Cu2GaBSe4 (I-4), (121)-oriented surface | r2SCAN+rVV10 (remark: may be polar) | surface energy per unit area: 0.72 J m⁻²
AgHg2InTe4 (silver mercury indium telluride) (I-42m) | HSE06 | theoretical bandgap: 0.43 eV